Computed values

phosphorus substituting for silicon with added hydrogen close to the interface of SiO2 with the (0001) and (000-1) faces of 4H-SiC (0.8 Å deep in 4H-SiC, interface 1, Si-face (0001) 4H-SiC/SiO2) was studied in r²SCAN (remark: one site in one model; not checked against measurements), where its passivation reaction energy referenced to H2 molecules, with the Fermi level at midgap of 4H-SiC (negative = exothermic) equals -0.24 eV.